Calculated properties

GaN (gallium mononitride), iron-germanium pair (Fe_{Ga}–Ge_{Ga}), charge 0, spin 2, about C1 symmetry, nucleus: Ga with 4 N at 1.91 to 1.96 Å, 3.19 Å from the atom with the most spin / DFT-HSE06 (remark: the isotropic part lacks core polarization) / A_iso(⁶⁹Ga): 8.15 MHz / anisotropic part (A∥ − a_iso)/2 of the ⁶⁹Ga hyperfine interaction: 0.73 MHz
Co(iPr-dad)2 adsorbed on Si-terminated CoSi2(111) precovered with 6.1 Co per nm², 1.49 nm² cell, iPr-dad: 1,4-diisopropyl-1,4-diazabutadiene / optB88-vdW//rev-vdW-DF2 (remark: the same calculation in rev-vdW-DF2 missed its lab check on clean surfaces) / E_ads (negative if bound): -3.43 eV
the aqueous cleavage of the Si-O bond of Si(OH)2-O in the ring Si(OH)2O(SiH2O) (a cluster model of strained SiO2) by HF2⁻ with NH4⁺, 3 further explicit waters, etchant at 1 mol/L, its parts already together, associative path / ωB97M-V/SMD//B3LYP-D4 (remark: this method missed its lab check) / activation free energy at 25 °C (largest rise from the reactants or any earlier minimum): 23.0 kJ mol⁻¹ / decadic logarithm of the Eyring–Polanyi rate per bond in s⁻¹ at 25 °C with the pre-formed etchant complex at 1 mol dm⁻³: 8.8
zircon-type hafnium(IV) silicate, hafnium-site nickel / DD-RSH-CAM (remark: less sure for a partly filled d or f shell; a charge may not be stable; this method missed its lab check) / charge-state transition level (-2/-3) referenced to the VBM: 8.72 eV / charge-state transition level (-2/-3) under the CBM: 0.17 eV
amorphous Si3N4 surface terminated with 4.3 NH2 and 4.3 NH per nm², etch step (*N)2(*NH)SiF + HF(g) + HF(g) → (*N)(*NH)SiF2 + *NH + HF(g) (HF breaking the Si-N back bond (to *N), with a second HF as the proton's relay), at the Si that starts bonded to F at 1.61, N at 1.70, N at 1.78 and N at 1.82 Å, whose 1.78 Å bond breaks, 1.16 nm² cell / RPBE//r2SCAN+rVV10 (remark: r2SCAN+rVV10 missed its lab check on barriers; a higher saddle may lie on the way; a proton is already shared or passed in the adsorbed state; its edge-sharing tetrahedra may be unusually reactive; one patch of a glass that a learned potential made; one site of one small amorphous model; the surface is metastable, as it has a lower form) / Ea (from the adsorbed state): 1.65 eV
HI(ads) on Ru(0001) at a preadsorbed DMBD coverage of 1.3 nm⁻², 1.59 nm² cell, dmbd: 2,3-dimethylbutadiene / r2SCAN+rVV10//rev-vdW-DF2 (remark: the same calculation in rev-vdW-DF2 missed its lab check on clean surfaces; an adsorbed state may be short-lived; the clean surface's cell may differ in width) / adsorption energy penalty vs. the clean surface (positive = weaker binding): 0.05 eV
hydroxylated (111) surface of MgO with a bridging OH coverage of 13.1 nm⁻², C atom (bonded to 2 F, and to O of the surface) of intact adsorbed CF2, coverage 1.09 per nm² / PBEsol ΔSCF on r2SCAN+rVV10 geometries (remark: not checked against measurements; at best metastable, as a reacted form is lower) / XPS chemical shift of C 1s vs. C bonded to 2 F in CF2(g): -6.57 eV
CH2CHCH2/Si-terminated NiSi2(111) with an Ni precoverage of 15.6 nm⁻², 1.15 nm² cell / rev-vdW-DF2 / net charge of the adsorbed species by Bader analysis: -0.22 e / work function shift upon adsorption: -0.36 eV / maximum harmonic vibrational wavenumber of the adsorbate: 3108 cm-1
bare W(110), W atom (in F3W; bonded to 3 F, and to 2 W of the surface) of the adsorbed product of the step WF4* → WF3* + F* (earlier: WF6 dissociates at its bond to F, then the fragment gives F to the face), coverage 0.88 per nm² / RPBE ΔSCF on r2SCAN+rVV10 geometries (remark: not checked against measurements; the product may have lower forms; less sure for a transition metal in a compound) / W 4f7/2 BE shift from W with 6 bonded F neighbors in WF6 vapor (WF of the adsorbate-free surface added): -8.58 eV
monoclinic HfO2(-111) with a hydroxylated surface of 2.3 μ1-OH and 2.3 bridging OH per nm², in which 3.1 OH per nm² were replaced by Br, recoil ejection of HfBr from the surface, kick along the outward normal to the group HfBr as a whole with ligands that it shared with its neighbours, which has 5 Hf-O, 1 Hf-Br and 1 Br-Hf bonds to the surface and whose Hf lies 2.05 Å below the highest atom, 1.31 nm² cell at 0 K, one trajectory after a recoil of 23.82 eV, the departing fragment being the kicked atoms with any ligands that hung on them, less any that have broken away / r2SCAN molecular dynamics / M_frag (atomic spheres) at 13.3 fs: 0.00 Bohr magnetons / M_frag (atomic spheres) at 25.3 fs: 0.00 Bohr magnetons / M_frag (atomic spheres) at 38.8 fs: 0.00 Bohr magnetons / M_frag (atomic spheres) at 55.3 fs: 0.00 Bohr magnetons / M_frag (atomic spheres) at 73.3 fs: 0.00 Bohr magnetons / M_frag (atomic spheres) at 94.3 fs: 0.00 Bohr magnetons
Au (gold) (Fm-3m, no. 225), substitutional aluminum atom / DFT-r2SCAN (remark: not checked against measurements) / E_sol(Al) vs. bulk Al: -0.77 eV
3C-carborundum (F-43m, no. 216), silicon-site scandium, 3C polytype, charge 0, spin 1/2, about C3v symmetry, nucleus: Si with 4 C at 1.88 Å, 4.53 Å from the atom with the most spin, mean of 3 alike / r2SCAN on HSE06 geometries (remark: the isotropic part lacks core polarization) / ²⁹Si isotropic hf coupling (Axx + Ayy + Azz)/3: -3.91 MHz / anisotropic ²⁹Si hyperfine constant b (A∥ = a + 2b): -1.77 MHz
cubic yttrium sesquioxide, yttrium-site tin, on the Y site with 6 O neighbours at a mean 2.28 Å, net spin 0 μB at charge -1 and 1 μB at charge -2 / DD-r2SCAN (remark: one charge is never the lowest (negative U); from an extrapolated curve; such values missed their lab check) / relaxation energy in charge state -2, from the equilibrium geometry of charge state -1: 1.47 eV / HR factor, q = -2, starting at the q = -1 geometry: 70
reaction Al(C2H5)2(dmap)* → Al(C2H5)(dmap)* + C2H5* on Al/Cu-terminated η2-CuAl(001) (axes b < c < a), dmap: 1-dimethylamino-2-propoxide / rev-vdW-DF2 (remark: the barrier may be too low, as DFT didn't follow the whole path; the barrier may be far too high, as the path may not begin at the reactant's lowest pose) / TS Al···C distance (bond cleavage): 2.59 Å / transition-state imaginary-mode wavenumber with immobile slab atoms, sign dropped: 36 cm-1 / total net Bader charge of the adsorbed species in the TS geometry: -0.45 e / ZPE correction to the forward barrier: -0.02 eV
diamond-cubic Ge (Fd-3m), Ni on Ge's site, neutral, 1e20 defects/cm³ / PBEsol (partly with r2SCAN force constants) + T-matrix and Boltzmann transport (remark: the same calculation in r2SCAN missed its lab check; rough, as its electronic state depends on the k-points; the host's gap nearly or wholly closes in this functional; rough, as an atom is too loosely held to be harmonic; the force constants are rough) / phononic thermal conductivity kph at 200 K: 20.5 W/(m·K) / phononic thermal conductivity kph at 400 K: 13.9 W/(m·K) / phononic thermal conductivity kph at 600 K: 10.5 W/(m·K)
α-cristobalite SiO2(101) with 4.9 single silanols per nm², reaction O-Ti(OMe)3* + H2O → O-Ti(OH)(OMe)2* + MeOH (co-reactant's ligand exchange; following O-H* + Ti(OMe)4 → O-Ti(OMe)3* + MeOH; the grafted Ti is bonded to one O and one OH of the surface), 1.63 nm² cell / rev-vdW-DF2//r2SCAN+rVV10 (remark: r2SCAN+rVV10 missed its lab check on barriers) / activation energy Ea measured from the adsorbed state: 0.31 eV / saddle-point energy relative to the reactant asymptote: -0.41 eV / Ea,rev (from adsorbed products): 0.16 eV / overall activation energy (maximum energy increase from any state to any later state, including desorption): 0.85 eV